compound & space group & functional & result \\
\hline
rhombohedral Cu3MoO6 & R3c & DFT (r2SCAN) & crystallographic density Dx 5.75 g cm⁻³; energy above the convex hull of competing phases 70 meV/atom; atomisation energy per atom 4.66 eV per atom \\
trigonal HgReCl6(11-26) slab & P-31c & r2SCAN+rVV10 & E_surf 0.22 J/m² \\